We ran r²SCAN on CaMgCu (P2₁/c, monoclinic) and found that its product of resistivity and electron mean free path along the least favourable axis is 20.6 ×10⁻¹⁶ Ω m². We ran r²SCAN on AlTi3N2 (P63/mmc) and found that its product of resistivity and electron mean free path along the least favourable axis is 31.4 ×10⁻¹⁶ Ω m².